Relaxed structures from a DFT study of the reaction H2(g) + Cl* → H* + HCl(g) (exchange with a surface group; the molecule's H atom bonds to the surface group's Cl atom, and the rest of the molecule stays on the surface) at a surface Al atom on otherwise clean AlSb(110)

They can include metastable forms and reference structures, such as a clean host or a free molecule. Learned potentials proposed many of the starting structures, and made any amorphous part.

A slab (Al30ClH13Sb30), relaxed in r2SCAN+rVV10 with the first 24 atoms held:
74
Lattice="13.0637 0 0 0 12.3166 0 0 0 30" pbc="T T F"
H 2.177 3.626 6
H 6.532 3.626 6
H 10.886 3.626 6
H 2.177 9.784 6
H 6.532 9.784 6
H 10.886 9.784 6
H 0 0.912 6.114
H 4.355 0.912 6.114
H 8.709 0.912 6.114
H 0 7.071 6.114
H 4.355 7.071 6.114
H 8.709 7.071 6.114
Al 0 0 7.404
Al 4.355 0 7.404
Al 8.709 0 7.404
Sb 2.177 4.619 7.404
Sb 6.532 4.619 7.404
Sb 10.886 4.619 7.404
Al 0 6.158 7.404
Al 4.355 6.158 7.404
Al 8.709 6.158 7.404
Sb 2.177 10.777 7.404
Sb 6.532 10.777 7.404
Sb 10.886 10.777 7.404
Al 2.179 2.993 9.529
Al 6.529 3.004 9.548
Al 10.889 2.998 9.546
Al 6.532 9.16 9.548
Al 10.881 9.158 9.545
Sb 0.003 1.457 9.611
Sb 4.356 1.458 9.611
Sb 8.707 1.471 9.598
Sb 0.002 7.63 9.601
Sb 4.358 7.618 9.613
Sb 8.707 7.618 9.609
Al 2.185 9.161 9.551
Sb 2.186 4.54 11.71
Al 13.055 6.07 11.739
Sb 10.874 10.684 11.748
Al 8.708 12.248 11.749
Sb 6.534 4.518 11.756
Sb 10.881 4.523 11.754
Al 4.373 6.081 11.775
Al 8.703 6.075 11.765
Sb 2.183 10.665 11.773
Sb 6.544 10.677 11.756
Al 0.001 12.214 11.756
Al 4.363 12.217 11.758
Sb 4.392 1.47 13.93
Sb 8.704 1.506 13.914
Sb 13.052 1.477 13.922
Al 2.195 2.956 13.861
Sb 8.695 7.633 13.943
Sb 13.054 7.682 13.881
Al 10.885 3.046 14.007
Al 6.537 3.082 14.033
Sb 4.371 7.594 13.952
Al 2.225 9.18 14.034
Al 6.508 9.193 14.011
Al 10.857 9.206 14
Al 8.662 5.601 15.631
Al 12.871 5.705 15.577
Al 0.016 11.748 15.577
Al 4.365 11.742 15.596
Al 8.704 11.78 15.572
Sb 2.222 4.656 15.94
Al 4.568 6.081 16.145
Sb 10.883 10.502 16.345
Sb 6.528 4.302 16.396
Sb 10.84 4.303 16.396
Sb 2.181 10.477 16.38
Sb 6.55 10.48 16.366
H 2.015 3.586 17.246
Cl 4.38 7.29 17.89

A slab (Al30ClH15Sb30), relaxed in r2SCAN+rVV10 with the first 24 atoms held:
76
Lattice="13.0637 0 0 0 12.3166 0 0 0 30" pbc="T T F"
H 2.177 3.626 6
H 6.532 3.626 6
H 10.886 3.626 6
H 2.177 9.784 6
H 6.532 9.784 6
H 10.886 9.784 6
H 0 0.912 6.114
H 4.355 0.912 6.114
H 8.709 0.912 6.114
H 0 7.071 6.114
H 4.355 7.071 6.114
H 8.709 7.071 6.114
Al 0 0 7.404
Al 4.355 0 7.404
Al 8.709 0 7.404
Sb 2.177 4.619 7.404
Sb 6.532 4.619 7.404
Sb 10.886 4.619 7.404
Al 0 6.158 7.404
Al 4.355 6.158 7.404
Al 8.709 6.158 7.404
Sb 2.177 10.777 7.404
Sb 6.532 10.777 7.404
Sb 10.886 10.777 7.404
Al 2.179 2.992 9.529
Al 6.529 3.004 9.549
Al 10.888 2.998 9.547
Al 6.532 9.16 9.548
Al 10.881 9.159 9.545
Sb 0.002 1.457 9.611
Sb 4.357 1.458 9.611
Sb 8.707 1.471 9.599
Sb 0.002 7.63 9.601
Sb 4.358 7.619 9.613
Sb 8.707 7.618 9.609
Al 2.185 9.161 9.552
Sb 2.185 4.54 11.71
Al 13.055 6.07 11.74
Sb 10.874 10.684 11.749
Sb 6.534 4.519 11.756
Sb 10.881 4.524 11.754
Al 4.373 6.08 11.774
Al 8.703 6.076 11.766
Sb 2.183 10.665 11.774
Sb 6.544 10.677 11.757
Al 0.001 12.214 11.756
Al 4.363 12.218 11.758
Al 8.708 12.247 11.75
Sb 4.392 1.471 13.929
Sb 8.704 1.507 13.915
Sb 13.052 1.478 13.923
Al 2.195 2.957 13.861
Sb 8.695 7.633 13.944
Sb 13.054 7.682 13.882
Al 10.885 3.046 14.008
Al 6.537 3.082 14.033
Sb 4.37 7.594 13.953
Al 2.224 9.18 14.035
Al 6.508 9.192 14.011
Al 10.858 9.206 14.001
Al 8.663 5.601 15.633
Al 12.87 5.704 15.577
Al 0.015 11.748 15.577
Al 4.363 11.742 15.595
Al 8.705 11.781 15.572
Sb 2.222 4.657 15.942
Al 4.571 6.08 16.145
Sb 10.883 10.501 16.347
Sb 6.53 4.3 16.397
Sb 10.841 4.302 16.398
Sb 2.18 10.477 16.381
Sb 6.549 10.484 16.364
H 2.014 3.584 17.247
Cl 4.386 7.289 17.891
H 7.684 8.997 22.766
H 7.091 9.337 23.053

A slab (Al30ClH15Sb30), relaxed in r2SCAN+rVV10 with the first 24 atoms held:
76
Lattice="13.0637 0 0 0 12.3166 0 0 0 30" pbc="T T F"
H 2.177 3.626 6
H 6.532 3.626 6
H 10.886 3.626 6
H 2.177 9.784 6
H 6.532 9.784 6
H 10.886 9.784 6
H 0 0.912 6.114
H 4.355 0.912 6.114
H 8.709 0.912 6.114
H 0 7.071 6.114
H 4.355 7.071 6.114
H 8.709 7.071 6.114
Al 0 0 7.404
Al 4.355 0 7.404
Al 8.709 0 7.404
Sb 2.177 4.619 7.404
Sb 6.532 4.619 7.404
Sb 10.886 4.619 7.404
Al 0 6.158 7.404
Al 4.355 6.158 7.404
Al 8.709 6.158 7.404
Sb 2.177 10.777 7.404
Sb 6.532 10.777 7.404
Sb 10.886 10.777 7.404
Al 2.179 2.992 9.529
Al 6.53 3.004 9.549
Al 10.888 3 9.549
Al 6.533 9.16 9.548
Al 10.881 9.159 9.545
Sb 0.002 1.458 9.612
Sb 4.357 1.458 9.611
Sb 8.707 1.47 9.599
Sb 0.003 7.629 9.602
Sb 4.358 7.619 9.614
Sb 8.708 7.618 9.609
Al 2.185 9.161 9.552
Sb 2.186 4.539 11.713
Al 13.056 6.07 11.741
Sb 10.875 10.685 11.749
Sb 6.534 4.518 11.756
Sb 10.882 4.524 11.757
Al 4.373 6.08 11.774
Al 8.703 6.075 11.765
Sb 2.183 10.665 11.774
Sb 6.545 10.678 11.758
Al 0.002 12.216 11.758
Al 4.362 12.216 11.757
Al 8.708 12.248 11.752
Sb 4.392 1.467 13.929
Sb 8.706 1.512 13.914
Sb 13.052 1.48 13.927
Al 2.197 2.957 13.865
Sb 8.696 7.629 13.935
Sb 13.054 7.683 13.883
Al 6.534 3.08 14.031
Al 10.887 3.053 14.016
Sb 4.372 7.593 13.955
Al 2.226 9.178 14.034
Al 6.511 9.191 14.01
Al 10.856 9.206 13.999
Al 12.871 5.71 15.586
Al 0.015 11.745 15.577
Al 4.359 11.739 15.595
Al 8.705 11.785 15.569
Al 8.66 5.641 15.684
Sb 2.224 4.661 15.945
Al 4.578 6.077 16.146
Sb 10.88 10.501 16.347
Sb 6.531 4.293 16.392
Sb 10.841 4.31 16.404
Sb 2.178 10.473 16.384
Sb 6.551 10.489 16.363
H 2.022 3.592 17.254
H 8.616 7.551 17.473
H 8.551 6.949 17.917
Cl 4.417 7.295 17.89

A slab (Al30ClH15Sb30), relaxed in r2SCAN+rVV10 with the first 24 atoms held:
76
Lattice="13.0637 0 0 0 12.3166 0 0 0 30" pbc="T T F"
H 2.177 3.626 6
H 6.532 3.626 6
H 10.886 3.626 6
H 2.177 9.784 6
H 6.532 9.784 6
H 10.886 9.784 6
H 0 0.912 6.114
H 4.355 0.912 6.114
H 8.709 0.912 6.114
H 0 7.071 6.114
H 4.355 7.071 6.114
H 8.709 7.071 6.114
Al 0 0 7.404
Al 4.355 0 7.404
Al 8.709 0 7.404
Sb 2.177 4.619 7.404
Sb 6.532 4.619 7.404
Sb 10.886 4.619 7.404
Al 0 6.158 7.404
Al 4.355 6.158 7.404
Al 8.709 6.158 7.404
Sb 2.177 10.777 7.404
Sb 6.532 10.777 7.404
Sb 10.886 10.777 7.404
Al 2.177 2.99 9.528
Al 6.53 3.003 9.548
Al 6.531 9.16 9.548
Al 10.881 9.161 9.546
Sb 4.356 1.457 9.611
Sb 8.707 1.468 9.602
Sb 13.061 1.458 9.611
Al 10.886 3.001 9.55
Sb 0 7.631 9.6
Sb 4.357 7.618 9.613
Sb 8.708 7.62 9.609
Al 2.185 9.162 9.553
Sb 2.182 4.541 11.705
Al 13.056 6.074 11.741
Sb 6.532 4.52 11.755
Sb 10.882 4.527 11.759
Al 4.37 6.08 11.775
Al 8.701 6.078 11.766
Sb 2.179 10.666 11.776
Sb 6.54 10.671 11.761
Sb 10.871 10.682 11.751
Al 4.361 12.215 11.757
Al 8.703 12.242 11.754
Al 13.061 12.214 11.756
Sb 4.392 1.469 13.927
Sb 8.701 1.504 13.916
Sb 13.05 1.479 13.921
Al 2.194 2.958 13.856
Sb 8.693 7.628 13.948
Sb 13.054 7.681 13.887
Al 10.883 3.045 14.008
Al 6.536 3.081 14.03
Sb 4.368 7.589 13.956
Al 2.225 9.18 14.039
Al 6.507 9.189 14.016
Al 10.856 9.206 14.003
Al 8.658 5.594 15.637
Al 12.863 5.702 15.582
Al 0.01 11.747 15.576
Al 4.361 11.743 15.597
Al 8.702 11.777 15.572
Sb 2.215 4.652 15.944
Al 4.566 6.069 16.147
Sb 6.527 4.29 16.403
Sb 10.837 4.294 16.403
Sb 2.177 10.482 16.384
Sb 6.546 10.485 16.37
Sb 10.881 10.499 16.351
H 2.006 3.567 17.236
Cl 4.388 7.287 17.888
H 4.057 3.776 19.452
H 4.06 4.518 19.487

A slab (Al30H14Sb30), relaxed in r2SCAN+rVV10 with the first 24 atoms held:
74
Lattice="13.0637 0 0 0 12.3166 0 0 0 30" pbc="T T F"
H 2.177 3.626 6
H 6.532 3.626 6
H 10.886 3.626 6
H 2.177 9.784 6
H 6.532 9.784 6
H 10.886 9.784 6
H 0 0.912 6.114
H 4.355 0.912 6.114
H 8.709 0.912 6.114
H 0 7.071 6.114
H 4.355 7.071 6.114
H 8.709 7.071 6.114
Al 0 0 7.404
Al 4.355 0 7.404
Al 8.709 0 7.404
Sb 2.177 4.619 7.404
Sb 6.532 4.619 7.404
Sb 10.886 4.619 7.404
Al 0 6.158 7.404
Al 4.355 6.158 7.404
Al 8.709 6.158 7.404
Sb 2.177 10.777 7.404
Sb 6.532 10.777 7.404
Sb 10.886 10.777 7.404
Al 2.177 2.991 9.529
Al 6.531 3.004 9.549
Al 10.885 3.001 9.549
Al 6.531 9.159 9.547
Al 10.882 9.161 9.547
Sb 4.357 1.459 9.609
Sb 8.707 1.468 9.602
Sb 13.061 1.459 9.61
Sb 0.001 7.63 9.601
Sb 4.357 7.617 9.614
Sb 8.709 7.619 9.61
Al 2.186 9.161 9.551
Sb 2.183 4.538 11.71
Al 13.055 6.069 11.739
Sb 6.533 4.518 11.758
Sb 10.881 4.521 11.761
Al 4.371 6.078 11.776
Al 8.702 6.075 11.765
Sb 2.18 10.67 11.77
Sb 6.541 10.674 11.757
Sb 10.872 10.686 11.751
Al -0.001 12.217 11.756
Al 4.362 12.22 11.756
Al 8.703 12.245 11.755
Sb 4.394 1.474 13.93
Sb 8.697 1.499 13.924
Sb 13.055 1.475 13.928
Al 2.196 2.964 13.868
Sb 8.695 7.627 13.944
Sb 13.055 7.681 13.881
Al 10.884 3.037 14.011
Al 6.538 3.088 14.041
Sb 4.366 7.583 13.955
Al 2.229 9.176 14.022
Al 6.503 9.181 14.003
Al 10.857 9.203 13.998
Al 8.66 5.594 15.636
Al 12.869 5.7 15.576
Al 0.009 11.738 15.578
Al 4.36 11.742 15.589
Al 8.702 11.766 15.575
Sb 2.227 4.668 15.949
Al 4.559 6.119 16.191
Sb 6.519 4.313 16.401
Sb 10.841 4.297 16.399
Sb 2.181 10.473 16.373
Sb 6.539 10.474 16.36
Sb 10.882 10.488 16.352
H 2.009 3.587 17.245
H 4.38 7.028 17.48
